DFT results

hydroxylated monoclinic HfO2(001) (bridging OH density 7.6 nm⁻²), band of the antisymmetric Hf-O stretch of OH bonded to two Hf (mixed with the bend of OH bonded to two Hf; symmetric Hf-O stretch of OH bonded to two Hf; 3 modes per cell) at the reacting site before the step O-H* + MoO2Cl2 → O-MoO2Cl* + HCl, 1.1 nm² cell
functional: GGA-PBEsol
average length of the stretching bonds: 2.148 angstrom

Nb6 supported on trimethylsilylated α-cristobalite SiO2(101) with OSiMe3 and OH surface densities of 2.4 and 2.4 nm⁻², respectively, lowest form found, unreacted with the surface
functional: rev-vdW-DF2
remark: the same calculation in r2SCAN+rVV10 missed its lab check; may include a change of the surface itself; an atom lies within the surface; rests on an intact structure that is metastable against reacting with the surface; a cluster reacted with the surface in this method; the flat form isn't level
formation energy per atom with respect to bulk metal: 2.63 eV
E_3 + E_3 − E_N (adsorbed clusters, N the total number of atoms): 5.80 eV